First-principles data

rhombohedral TiSn3S7Te (space group R3m), V_S[0] defect (site 3 of 3), supercell of 24 atoms | PBEsol (remark: doubtful) | total magnetic moment per cell 0.255 μ_B | largest local spin magnetic moment μ_spin 0.064 μ_B
orthorhombic TaWN2(100) surface (space group Pmn2_1), 9.2 Å thick film | WC | E_vac − EF 3.7 eV
orthorhombic In4Ga4Se6TeS (space group Amm2) | MACE-MPA-0 (machine-learned potential) | highest Gamma-point phonon wavenumber of the calculated cell 306.0 cm-1
Al4PAs2Sb (space group R3m) | HSEsol | theoretical VBM–CBM gap 1.1 eV